Calculated properties

According to optB88-vdW, GeSi4 (R-3m) (+0.75% uniaxial strain along [1-100]) has a volume of 21.1 Å³ per atom.
According to EAM (force field), FeCo7 (Cmm2) (-1% uniaxial strain along [010]) has a volume of 11.1 Å³ per atom.
According to DFT (PBEsol), CdS₃Se₃Zn₅ (#8) ((001)-plane biaxial strain: -0.5%) has a longest distance from Zn to its first shell of neighbours of 2.456 Å and a strain normal to the (001) plane of 0.513 %.
According to RPBE, HfO₅W (#31) (under biaxial strain of +2% in the (010) plane, other dimensions fixed) has a hole mass (harmonic mean over directions) of 4.015 m_e.